{"formula": "borophosphosilicate glass (BPSG) with 3 B and 2 P atoms per 14 Si atoms (Si28B6P4O75 cell)", "case": "reaction B-O + HF → B-F + H-O of one molecule with one B-O bond, product structure for a typical bond of length 1.36 Å, where the B under attack has 3 O neighbors and the departing O has 1 B and 1 Si, at 124° to the bond", "xc": "r2SCAN+rVV10", "remark": "the glass is a bond-switching model; the attacked bond doesn't fully break", "Bader charge of the attacked B [e]": 2.46, "Bader charge of the leaving O [e]": -1.48, "Bader charge of the molecule's F [e]": -0.86, "Bader charge of the transferred H [e]": 0.68}
{"formula": "amorphous SiBCN with 8% H (modelled as Si28B24N54C8H10)", "case": "reaction B-N + HF → B-F + H-N of one molecule with one B-N bond, at one 1.43 Å bond picked as typical, with the attacked B bonded to 3 N, and the leaving N to 3 B at angles of 111° and 123° to the bond, at the transition state", "xc": "r2SCAN+rVV10", "remark": "the glass is a bond-switching model; the attacked bond doesn't fully break", "Bader charge of the attacked B [e]": 2.29, "Bader charge of the leaving N [e]": -2.17, "Bader charge of the molecule's F [e]": -0.77, "Bader charge of the transferred H [e]": 0.60}
{"formula": "threefold-coordinated (sp²) amorphous BN", "case": "reaction B-N + H2 → B-H + H-N of one molecule with one B-N bond, TS for attack on B at one typical site: 1.44 Å bond, B with 3 N neighbors, leaving N with 3 B neighbors, angles to the bond 110° and 119°", "xc": "r2SCAN+rVV10", "remark": "the glass is a bond-switching model; other bonds change too", "Bader charge of the attacked B [e]": 2.21, "Bader charge of the leaving N [e]": -2.08, "Bader charge of the molecule's attacking H [e]": -0.44, "Bader charge of the transferred H [e]": 0.28}
{"formula": "Si30B8O72 model of borosilicate glass with four B for every 15 Si", "case": "reaction B-O + HF → B-F + H-O of one molecule with one B-O bond, at one 1.37 Å bond picked for a low transition state, with the attacked B bonded to 3 O, and the leaving O to 1 B and 1 Si at an angle of 125° to the bond, with the molecule beside it, before it reacts", "xc": "r2SCAN+rVV10", "remark": "the glass is a bond-switching model", "Bader charge of the attacked B [e]": 2.43, "Bader charge of the leaving O [e]": -1.62, "Bader charge of the molecule's F [e]": -0.80, "Bader charge of the transferred H [e]": 0.77}